Within r²SCAN+U, orthorhombic β-NaVO5P is found to have a bulk elastic modulus of 99 GPa.

Within r2SCAN meta-GGA, trigonal Zn7Mg4Sc [P3m1] is found to have a bulk elastic modulus of 70 GPa.

Within r2SCAN meta-GGA, SrCu2GeS4 [C2] is found to have a bulk elastic modulus of 45 GPa.

tetragonal Rh2SrP4 [I4/mmm] was studied in r2SCAN meta-GGA, where its bulk elastic modulus equals 125 GPa.

Within r²SCAN+rVV10, tetragonal In2CaSe4 [I422] is found to have a bulk elastic modulus of 36 GPa.

triclinic Fe3TiV2P6O24 [P1] was studied in r²SCAN+U, where its bulk elastic modulus equals 149 GPa.

cubic IrMgSb [F-43m] was studied in r2SCAN meta-GGA, where its bulk elastic modulus equals 122 GPa.

Within r2SCAN meta-GGA, orthorhombic Fe2BaOS2 [Pmmn] is found to have a bulk elastic modulus of 55 GPa.